First-principles data

Sr2CuTeO6 (I4/m) / DFT-HSE06 / theoretical least direct gap: 3.68 eV
Li4CdO3 (R-3m), (10-14) surface / DFT-r2SCAN / surface energy: 0.67 J/m²